Computed values

Within a mean-field microkinetic model on RPBE//rev-vdW-DF2 (worse than guessing on published processes), thermally activated ALD of ruthenium on Ru(101̄5) using Ru(η6-C6H5Et)(η4-1,3-C6H8)/H₂O cycles (doses: 10 Pa for 2 s then 100 Pa for 10 s, with 5 s purges, PhEt: ethylbenzene, chd: 1,3-cyclohexadiene) (remark: this model missed its lab check; every site acts as a step edge in the model; the precursor already loosens a ligand as it lands; the model has no sink for the precursor's carbon, so any that stays limits growth; self-limited growth; growth that counts as self-limited may still rise with the dose) is found to have a net growth per cycle (GPC) of Ru at 300 °C of 27 atoms/nm².